Calculated properties

At the PBEsol+DMFT level, a (110) film of ordered Hf0.5Zr0.5Ag (approx. thickness 7 Å, Nb instead of the outermost Zr) shows a computed E_g of 0.00 eV. At the SCAN0 level, Sn substituting for Nb in Ba3SrNb2O9 in P-3m1 (1 in 4) shows a computed widest gap in the density of states around E_F of 3.406 eV, a computed HOMO-LUMO energy gap ΔE_HL of 0.000 eV, a net spin magnetization integrated over the cell of 1 μB and a largest on-site spin moment of 0.326 μB. According to DFT-PBEsol, Tl2PdHgCl6 in C2/m has a volume per atom of 27.7 Å3/atom. According to DFT-HSE06, the (11-20) surface of Cd4Se3Te in R3m (10.9 Å film) has a computed E_g of 1.93 eV. At the DFT-PBEsol level, the (100) surface plane of RbNaS in P4/nmm (7.0-Å-thick slab) shows a surface energy γ of 0.41 J/m^2. At the DFT-PBEsol level, the (110) surface plane of La2ZnIn in P4/mmm (8.0-Å-thick slab) shows a surface energy γ of 0.89 J/m^2. According to AM05, CoNi5Ge2 in Pbam has a DOS near E_F (about ±0.4 eV) of 0.908 states/eV per atom, a spin polarisation in the vicinity of the Fermi level of -24.98 % and a largest on-site spin moment of 0.603 μB. At the DFT-HSE06 level, TiPt3Ag2 in P2/m shows a computed E_g of 0.00 eV.